## rutile titanium dioxide, O vacancy, net spin 0 μB at charge +2 and 1 μB at charge +1
DD-r2SCAN results
remark: depends on the cell's size; the host also self-traps holes; such values missed their lab check
emission FWHM at 0 K for hole capture in charge state +1: 0.52 eV

## clean Si(001)-2x1, Sb top layer, neutral Bi atom on Si's site, 2.36 nm² cell
RPBE//r2SCAN+rVV10 results
remark: r2SCAN+rVV10 missed its lab check
ΔE(9→3) between dimer rows, negative when favorable: -0.22 eV
segregation energy from the ninth to the fourth atomic layer (between the dimer rows), negative if favourable: -0.15 eV
energy of the atom in the sixth layer relative to the ninth layer: -0.03 eV

## rock salt GaN with Zn on 4.17% of the cation sites and Sn on 4.17% of the cation sites, stress-free, one quasi-random Ga44Zn2Sn2N48 cell
HSE06 on r2SCAN+rVV10 geometries results
remark: not checked against measurements
valence band edge relative to the wurtzite VBM, with levels aligned at the anions: 0.14 eV
ΔCBM vs. wurtzite, anion alignment: -1.03 eV

## SiO2(101) (α-cristobalite, 4.9 single silanols/nm²), band of the Si-O stretch of OH bonded to Si (mixed with the motion of the slab's own bonds; 2 modes per cell) at the reacting site after the step O-H* + SiH2I2 → O-SiH2I* + HI, 1.6 nm² cell
rev-vdW-DF2 results
remark: such values missed their lab check in r2SCAN+rVV10; the product may have lower forms
intensity-weighted mean harmonic frequency: 922 1/cm

## hydroxylated m-HfO2(001) surface with 7.6 nm⁻² of bridging OH, reaction O-H* + O-SiCl3* → (O)2SiCl2* + HCl (later ligand exchange; following O-H* + SiCl4 → O-SiCl3* + HCl; the grafted Si is bonded to two O and one OH of the surface), 1.06 nm² cell
rev-vdW-DF2//r2SCAN+rVV10 results
remark: not checked against measurements
reaction energy to the separated products: 0.35 eV
ΔE_rxn to the adsorbed products, prior to product desorption: -0.13 eV
gaseous product desorption energy: 0.48 eV

## transition state for hydrogen diffusion into stepped ruthenium(10-15), the most weakly bound atom of an adsorbed layer of 9.9 H atoms/nm² (10 per cell), with the others left on the surface, between its most stable site on the surface and that up to 2.15 Å deep
rev-vdW-DF2 results
max. host atom displacement (combined effect of all H in the cell): 0.14 Å
energy needed to deform the host lattice to accommodate all H atoms in the cell: 0.48 eV

## a-InGaZnO (In:Ga:Zn = 1:4:1), O atom (bonded to 3 Ga; 3.56 Å from the defect) at interstitial H (charge -1; as a hydroxyl; nearest metals Ga at 2.3 Å, Ga at 2.5 Å, Ga at 2.5 Å, Ga at 2.6 Å and Ga at 2.7 Å)
r²SCAN results
remark: not checked against measurements; a learned potential made the glass; it may ionize in a larger cell; metals trap two of the electrons, and in HSE06 such forms are almost never as stable as charge +1; without the cell's charged background, about 0.2 eV higher per unit of positive charge; with the core hole its sign may differ
initial-state O 1s core-level shift (CLS) from the mean O binding energy in the defect-free film: 0.08 eV
initial-state O 1s core-level binding energy shift relative to the same atom in the defect-free structure: 0.11 eV

## nitrogen on the silicon site near the SiO2/silicon(001) interface, 1.5 Å into the Si from interface 2, at a site bonded to 2 O + 2 Si
TASK results
remark: one site in one model; one charge is only metastable; a nearby site is lower; a lower state of another sort isn't counted; includes a wider rearrangement of the stack; its rebonding leaves an atom further out short of a bond; the same calculation in HSE06 missed its lab check
Fermi energy relative to the Si VBM at which charge states -1 and -2 are equally stable: 3.69 eV
Fermi energy relative to the Si VBM at which charge states -1 and -3 are equally stable: 2.55 eV

## an O vacancy near the interface of HfO2/SiO2 on Si(001) (model 2), 0.5 Å into the amorphous SiO2 from interface 1, the upper (001) face of Si against SiO2, total charge 0, reaction: Si-Si + H2O → Si-OH + H-Si
HISS results
remark: one path at one site in one model; the bonds that change differ from those named; not checked against measurements
forward barrier height: 2.73 eV
reverse activation energy: 2.67 eV
energy change of the reaction (products minus reactants): 0.06 eV

## dissociation of aqueous [Sn(SO4)(H2O)3] into H⁺ and [Sn(SO4)(OH)(H2O)2]⁻, ligand, in any protonation state: sulfate
PBE0-D3(BJ)/SMD//B3LYP-D4 with no outer waters and a literature proton hydration energy results
remark: the same calculation in ωB97M-V/SMD missed its lab check; the method's mean absolute error on like measurements is 4.1 log units
dissociation constant (pKa, 25 °C): 6.3

## amorphous In-Ga-Zn oxide (In:Ga:Zn = 3:2:1), O atom (bonded to 1 In and 2 Ga; 3.68 Å from the defect) at an O vacancy (charge 0; the missing O was bonded to 1 In and 2 Ga; nearest metals In at 1.7 Å, Ga at 1.8 Å, Ga at 2.6 Å, Ga at 3.1 Å and In at 3.8 Å)
r²SCAN results
remark: not checked against measurements; a learned potential made the glass; with the core hole its sign may differ
initial-state O 1s core-level shift (CLS) from the mean O binding energy in the defect-free film: -0.16 eV
initial-state O 1s core-level binding energy shift relative to the same atom in the defect-free structure: 0.38 eV

## SiH2Cl2 adsorbed on the N(CH3)2-precovered Si-terminated Mo3Si(110) surface (3.7 N(CH3)2/nm²), 1.35 nm² cell
optB88-vdW//rev-vdW-DF2 results
remark: the same calculation in rev-vdW-DF2 missed its lab check on clean surfaces; the layer rearranges into a higher form than its reference, and a lower one may exist; an adsorbed state may be short-lived; the search may have missed a lower arrangement of the layer
E_ads − E_ads(clean surface), positive if weaker: 0.18 eV

## gallium zinc oxide (amorphous, 1 Ga per 1 Zn), O atom (neighbours Ga at 1.83 Å (which has 4 O), Ga at 1.87 Å (4 O), Zn at 2.07 Å (4 O)), defect-free, quenched sample 6, 1 eV broadening, energy scale calibrated to ZnO's measured peak
r2SCAN with a full core hole results
remark: such values missed their lab check; a learned potential made the glass
O K-edge XANES onset energy at σ = 0.25 Mb: 532.72 eV
centroid energy of the O K-edge absorption spectrum between 528 and 548 eV: 538.39 eV
O K-edge absorption peak energy (single peak): 535.2 eV

## a shorted capacitor of wurtzite Al0.67Sc0.33N (0001) between Pt(111) electrodes, 8 cation planes thick, ordered alloy with zigzag chains of the rarer cation, fcc Pt strained to fit the film, abrupt single-domain model, with Hf in place of all the outermost cations at its top interface, polarized toward the top interface
LDA on r2SCAN+rVV10 geometries results
remark: not checked against measurements
change in the top electron barrier on going from the stoichiometric to the off-stoichiometric interface: -1.12 eV

## aqueous Ge–Si oxidation reaction between H2O2 and the Ge(SiH3)(OH)2–SiH3 molecular cluster model of SiGe, 6 further explicit waters, etchant at 1 mol/L, multistep oxidation
ωB97M-V/SMD//B3LYP-D4 results
remark: this method missed its lab check; no saddle was found, so a constrained structure stands in for it
Gibbs free energy of TS3 (Ge-Si bond cleavage) relative to the separated reactants at 25 °C: 44.9 kJ/mol

## M-phase (P21/c) Hf0.5Zr0.5O2 (001) film with 2 layers of metal ions and vacuum on both sides, Hf and Zr in alternate planes, with 2 H2O taken up on each face per 27 Å² cell
r2SCAN+rVV10 results
remark: not checked against measurements; sensitive to the arrangement of H
absolute vacuum-level difference between the two surfaces: 0.12 eV